Calculations on TiFeLa2Se6 in No. 225 with MACE-MPA-0 (machine-learned potential) yield a V/N of 23.0 Å3/atom. Calculations on InAl3SbAs3 in P3m1 with DFT-HSE06 yield an electron band mass of 0.12 mₑ. When CaCuO2 (P4/mmm) is measured, the ordered moment is 0.51 μB (for Cu). Calculations on CaCuO2 in Pmmn with r²SCAN+SOC yield a maximum local spin moment of 0.623 μB and a maximum magnitude of the site-projected orbital moment of 0.028 μB. Calculations on Ca$_2$TaZrO$_6$ in R3 with WC yield a computed band-gap energy of 0.00 eV. With DFT-r2SCAN, we obtain for Hf$_2$NbFe$_4$Ge$_4$ in Immm (ferromagnetic) a computed band-gap energy of 0.00 eV. With DFT-HSE06, we obtain for Mg6GeO8 in Fm-3m (+1.6% biaxial strain in the (001) plane) a V/N of 10.0 Å3/atom. Calculations on NaHgSe in C2/m with DFT-HSE06 (remark: doubtful: it relaxed to a cell whose proportions differ from the given one's by over 8%) yield a computed minimum direct energy gap of 2.233 eV. With DFT-r2SCAN, we obtain for CeZnIn in P63/mmc (+2.25% biaxial strain in the (11-20) plane) (remark: doubtful: it relaxed to a cell whose proportions differ from the given one's by over 8%) a V/N of 24.8 Å3/atom.